Compound  Symmetry  Functional  Effective mass of electrons [m_0]  observed
Mn2SrN2  P-3m1  r2SCAN meta-GGA  1.09  -
MoO2S  Amm2  r2SCAN+D4  0.17  -
rhombohedral BiI3  -  r2SCAN+D4  0.94  -
stannite CdCu2GeSe4  I-42m  r2SCAN meta-GGA  0.06  -
BaZnSi2O6  C2/c  r2SCAN meta-GGA  0.42  -
Sr2TlSbO6  R3  r2SCAN meta-GGA  0.43  -
CrSiTe3  R-3  r2SCAN+rVV10  0.46  -
zincblende AlSb  -  r2SCAN+rVV10  0.35  electron mass 0.39 m_e (zincblende)
TiZr2Br6  Cm  r2SCAN meta-GGA  0.99  -
In3SBr7  P3m1  r2SCAN+rVV10  0.32  -
FeCa3As3  Pnma  r2SCAN meta-GGA  2.41  -
scheelite-type ReTlO4  -  r2SCAN+rVV10  1.35  -